Calculations on the gas-phase reaction GeMe3Cl → GeMe3 + Cl with PBE0-D3(BJ) yield a r(Ge-Cl), leaving ligand, reactant geometry of 2.183 angstrom, a total Wiberg-Mayer bond order to the leaving ligand of 0.82, a relaxed force constant of the dissociating bond of 215 N/m, a Σq_Bader over the atoms of the leaving ligand, reactant state of -0.62 e and an electronic bond dissociation energy without fragment relaxation of 445 kJ/mol.
With PBEsol + Boltzmann transport, we obtain for hcp Ru(11-20) surface with a single Ta adatom per surface supercell (surface unit cell of area 80 Å²) (remark: the same calculation in r2SCAN missed its lab check) a degree of diffuse electron scattering, 1 - p (0 when purely specular) of 0.758, a surface-scattering contribution to the resistivity–thickness product per surface, thick-film limit, averaged over current directions of 5.86 μΩ cm nm, a dρ/d(1/t) per surface in the thick-film limit, J ∥ [0001] of 3.22 μΩ cm nm, a dρ/d(1/t) per surface in the thick-film limit, J ∥ [1-100] of 8.51 μΩ cm nm, a diffuse scattering cross section per defect of 11.2 Å² and an increase in ρt over the clean surface, normalized to 1 defect per nm² of 0.87 μΩ cm nm.
With r2SCAN-D4//ωB97X-D3(BJ), we obtain for gaseous i-C3F7OCH3 (name: heptafluoroisopropyl methyl ether) an adiabatic ionisation potential (AIP) of 10.31 eV.
With ωB97M-V//ωB97X-D3(BJ), we obtain for the process WCl2(g) + e⁻ → WCl(g) + Cl⁺(g) + 2e⁻ (remark: not checked against measurements; a ground state's spin is unsure) a thermodynamic threshold (T = 0 K) of 17.54 eV.